DFT results

We ran GGA-PBEsol on monoclinic Al3GaP2Sb2 (Cm, no. 8) (+3% (001) biaxial strain, out-of-plane dimension fixed) and found that its strain energy per atom is 20.18 meV/atom and its average in-plane normal stress (+ tensile, − compressive) is 4.139 GPa.
When chalcopyrite AgGaS2 (I-42d, no. 122) is calculated with GGA-PBEsol (remark: doubtful), the lattice parameter c is 10.49 Å. Experimentally, AgGaS2 (I-42d) has a = 5.755, c = 10.28 Å (chalcopyrite, 298 K).
We ran LDA on TiTe3 (P4/mmm) (on the lattice of SnTe3) (remark: doubtful) and found that its net magnetization is 0.46 μB/atom.
When rhombohedral KLiNb2S6 (R3, no. 146) is calculated with HSE, the computed minimum direct band gap is 2.023 eV.
We ran optB88-vdW on tetragonal PbPd5Sn (P4/mmm, no. 123) and found that its electronic density of states near the Fermi level (within about 0.2 eV) is 0.256 states/eV per atom.
When tetragonal NiPdSi (P4/nmm, no. 129) is calculated with RPA@r2SCAN, the formation energy is -0.59 eV per atom.
We ran r²SCAN on orthorhombic Hg5Se3Te2 (Imm2, no. 44) (at 1 GPa) and found that its maximum distance from Hg to its first-shell neighbors is 2.853 Å and its ΔV/V is -2.111 %.
When hexagonal Co4FeNi (P6/mmm, no. 191) is calculated with rVV10, the volume per atom is 11.4 Å³/atom.
When trigonal N2NbY (P3m1, no. 156) (P3m1 ordered phase, 12% dissimilar pairs) is calculated with GGA-PBEsol, the formation energy is -1.46 eV per atom.
We ran GGA-PBEsol on a sheet of BiOI (+1.5% biaxial strain in its plane) and found that its electron affinity χ is 4.97 eV.
When hexagonal C2GaHf3 (P63/mmc, no. 194) is calculated with r²SCAN, the formation energy is -1.02 eV per atom.
When monoclinic NiPtZr2 (P21/m, no. 11) is calculated with mBEEF, the electronic density of states near the Fermi level (within about 0.2 eV) is 0.520 states/eV per atom.